compound  space group  system  method  remark  surface energy [J/m²]
(110) Co<sub>2</sub>PdNi<sub>2</sub> surface  I4mm  7.1 Å film  DFT-r2SCAN  doubtful: it includes the strain energy of another functional's geometry  2.06
IrO2  Pa-3  (110) surface, 3.4 Å film  r2SCAN+D3(BJ)-ATM  -  2.18
delta-TiH2  Fm-3m  (111) surface, 7.7 Å film  DFT-PBE  -  1.30
ε-FeSi  P213  (001) surface, 4.5 Å film  DFT-PBEsol  doubtful: it includes the strain energy of another functional's geometry  2.34
(0001) ordered W<sub>0.25</sub>Mo<sub>0.75</sub> surface  R-3m  4.6 Å film  DFT-PBE  -  3.09
(11-20) KCaCO<sub>3</sub>F surface  P-6m2  10.3 Å film  PET-OMAD-S+D3(BJ) (machine-learned potential)  -  0.67
rock-salt ScN  Fm-3m  (110) surface, 9.6 Å film  DFT-PBE  -  2.60
(100) NbWO<sub>4</sub> surface  I-4m2  8.0 Å film  DFT-PBE  -  1.22